Computed values

tetragonal Ga3P2As in I-4m2, (001)-plane biaxial strain: -3%, cell clamped out of plane
functional: HSE06 hybrid DFT
computed energy gap: 1.90 eV

SnGeO2 in P4/nmm, +1% uniaxial strain along [100]
functional: r²SCAN+rVV10
computed energy gap: 0.88 eV